Crystal	Space group	Method	3d-projected electron count per Zn site in the occupied bands	Occupied Zn 3d band centre relative to E_F [eV]	3p-projected electron count per Al site in the occupied bands	Occupied Al 3p band centre relative to E_F [eV]
La2Ag4ZnAl3	P-4m2	r2SCAN meta-GGA	10	-7.36	2.5	-2.19